{"formula": "Al on Ga's site with added H near the interface of amorphous SiO2 on amorphous InGaZnO4 (model 2)", "case": "2.3 Å into the amorphous InGaZnO4 from interface 1", "xc": "HISS", "remark": "one site in one model; shallow levels aren't counted", "charge state stable throughout the band gap of amorphous InGaZnO₄ [e]": 1}